* Y3Ag2Al (P-3m1), (10-10) surface, 8.7 Å film: TM DOS near EF (about ±0.2 eV) 0.887 states/eV per atom
* HfNb2Ge (hafnium niobium germanide) (Cmcm), (001)-oriented surface, 4.1 Å film: HSE DOS near EF (about ±0.2 eV) 0.801 states/eV per atom